## tetragonal BaMg2Au2 [I4/mmm], -0.75% uniaxial strain along [001]
v2-sregTM results
computed band gap: 0.00 eV

## orthorhombic SrRuO3 [Imma], -2% biaxial strain in the (010) plane
r2SCAN results
computed band gap: 0.00 eV
measured: unstrained SrRuO3 (Pnma): band gap = 0 eV (a metal, no gap)

## orthorhombic AgAsF4 [Pmn2_1], on the lattice of AgSbF4
r2SCAN results
computed band gap: 2.35 eV

## monoclinic C12H8N4O2 [C2/m]
HISS results
computed band gap: 2.35 eV

## monoclinic BeZn2Te2Se [Cm]
PBEsol results
computed band gap: 1.33 eV

## Ta2Nb7 [C2/m], at 8 GPa
MS-PBEl results
computed band gap: 0.00 eV

## double perovskite Sr2AlTaO6 [Fm-3m]
LDA results
computed band gap: 3.64 eV

## orthorhombic RhSn2 [Cmce], +2% uniaxial strain along [100]
HSE06 results
computed band gap: 0.00 eV
measured: unstrained RhSn2 (C16, I4/mcm): band gap = 0 eV (a metal, no gap)

## trigonal TiSnPtSe6 [P3m1], -1% uniaxial strain along [1-100]
rev-vdW-DF2 results
computed band gap: 0.00 eV

## HfZrTi2O8 [P-42m]
r2SCAN results
computed band gap: 2.81 eV

## trigonal Ta2TiSi3C6 [P3m1], +2% biaxial strain in the (11-20) plane
HSEsol results
computed band gap: 0.00 eV

## tetragonal Ta6PdAu [P4/mmm]
PBEsol results
computed band gap: 0.00 eV

## monoclinic Co4Ni3Cu [P2/m], -1% uniaxial strain along [010]
PBEsol results
computed band gap: 0.00 eV

## monoclinic SO3 [P2_1/c], +6.75% shear strain between [001] and [010]
optB88-vdW results
computed band gap: 6.01 eV

## tetragonal ScTiCu4In2 [P4/mmm], P4/mmm order with 67% unlike pairs
PBEsol results
computed band gap: 0.00 eV

## cubic YGaO3 [Pm-3m]
vdW-DF-C09 results
computed band gap: 2.73 eV

## CoNi5 [P4/mmm], +1.5% biaxial strain in the (001) plane, other dimensions held
HSE03 results
computed band gap: 0.00 eV

## orthorhombic Cu2CdGeS2Te2 [Fmm2], +1.5% uniaxial strain along [001]
LDA results
remark: doubtful: the gap is so narrow that the bands may be crossed or inverted
computed band gap: 0.02 eV

## ScCa2TaO6 [Fm-3m]
r2SCAN results
computed band gap: 3.71 eV

## tetragonal YScTa2O8 [I-4]
HSE06 results
computed band gap: 5.58 eV

## rhombohedral CdHfO3 [R-3]
HLE17 results
computed band gap: 4.10 eV

## CdZn [Pm-3m]
HSE12s results
computed band gap: 0.00 eV

## triclinic C6H8B2Te4 [P-1]
LDA results
computed band gap: 1.55 eV

## Ba4Ca2SnGeTe8 [C2/m], +3% shear strain between [001] and [010]
HSE06 results
computed band gap: 2.05 eV

## orthorhombic Sr2LiAuIn4 [Amm2]
HISS results
computed band gap: 0.00 eV

## cubic Li2PtAl [F-43m]
HSE06 results
computed band gap: 0.00 eV

## tetragonal CoIn6 [P4/mmm], -2% uniaxial strain along [100]
HSE06 results
computed band gap: 0.00 eV

## tetragonal Pd6IrPt [P4/mmm]
HSEsol results
computed band gap: 0.00 eV

## rhombohedral Ga4AlBN6 [R3]
PBEsol results
computed band gap: 2.71 eV

## tetragonal CrCoPt6 [P4mm]
HSEsol results
computed band gap: 0.00 eV

## CaTaNO2 [P4mm]
HISS+SOC results
computed band gap: 3.97 eV
measured: CaTaNO2 (perovskite, Pnma): optical gap = 2.4 eV (powder, from absorption onset wavelength, diffuse reflectance)

## trigonal BaMoSbO6 [P312]
PBEsol+DMFT results
computed band gap: 0.00 eV